r²SCAN predicts that UFe2Si2 in I4/mmm has a heat of formation of -0.42 eV atom⁻¹.
r²SCAN predicts that AgHoSe2 in No. 109 has an E(VB) − E(VB−1) of 0.00 eV.
r²SCAN predicts that MoNb3Ta in No. 8 has a density of states at the Fermi energy of 1.07 per eV per atom.
r²SCAN predicts that AlLa14Sc in No. 123 has a bulk modulus B of 27 GPa.
r²SCAN predicts that Chevrel-phase Mo6S8Yb has an average interband ε₂ between 800 and 2500 nm of 4.1.
r²SCAN predicts that Sr3Ga3Ge2SbO14 in P321 has an average electron effective mass of 0.40 m₀.
r²SCAN predicts that CoGe2MnYb in No. 119 has a closest Co–Ge contact distance of 2.41 angstrom, a closest Mn–Ge contact distance of 2.41 angstrom and a closest Yb–Ge contact distance of 3.10 angstrom.
HSE06 gives ClCo2O4P in No. 15 a computed E_gap of 4.50 eV.
r2SCAN+rVV10 shifted to the HSE06 gap predicts that Zr(NH2)2F2 in C2/m has a photon energy at which the direct absorption coefficient reaches 1 μm⁻¹ of 4.35 eV, a computed onset–gap separation (E_onset − E_gap) of 0.13 eV, a photon energy at which the direct absorption coefficient reaches 10 μm⁻¹ of 4.35 eV, a 589 nm absorption coefficient due to k-conserving transitions of 0.00 per μm and a theoretical maximum power conversion efficiency of a 0.5 μm thick solar cell from direct absorption of 0.0 %.
r²SCAN predicts that Ga4PdY in No. 63 has a bulk modulus B of 95 GPa.
r²SCAN gives BaMgS3Zn in No. 63 an atomic volume of 22.3 Å³ per atom.
r²SCAN predicts that Sc3Pt7Si4 in C2/m has an elastic tensor component C11 of 271 GPa, an elastic tensor component C12 of 132 GPa, an elastic tensor component C13 of 148 GPa, an elastic tensor component C22 of 258 GPa, an elastic tensor component C23 of 147 GPa and an elastic tensor component C33 of 275 GPa.